DFT results

When an F atom (bonded to Hf of the surface; accepting an H bond from O) of reacted XeF2 (split into Xe (with no bond to the surface) and 2 × F (on Hf)) on monoclinic HfO2(001) hydroxylated to 7.6 bridged OH groups/nm² (coverage = 0.95/nm2) is calculated with PBEsol ΔSCF on r2SCAN+rVV10 geometries (remark: its lab check passed, but had no case like this; other products may be lower), the BE(F 1s) relative to E_vac of the surface prior to adsorption (single-line experimental calibration) is 688.48 eV.

When an F atom (in F5W; bonded to W; accepting an H bond from O; one of 4 alike) of the adsorbed product of the step O-H* + WF6 → O-WF5* + HF on hydroxylated β-Ga2O3(010) surface with 5.8 terminal and 5.8 bridging OH groups per nm² (coverage = 0.73/nm2) is calculated with PBEsol ΔSCF on r2SCAN+rVV10 geometries (remark: its lab check passed, but had no case like this; the product may have lower forms), the BE(F 1s) relative to E_vac of the surface prior to adsorption (single-line experimental calibration) is 690.92 eV.

We ran r2SCAN ΔSCF on r2SCAN+rVV10 geometries on an F atom (bonded to Si of the surface) of reacted SiF4 (split into F3Si (on N and Si) and F (on Si)) on adsorbate-free β-Si3N4(0001) (coverage = 0.67/nm2) (remark: its lab check passed, but had no case like this; the surface is metastable, as it has a lower form; other products may be lower) and found that its BE(F 1s) relative to E_vac of the surface prior to adsorption (single-line experimental calibration) is 691.84 eV.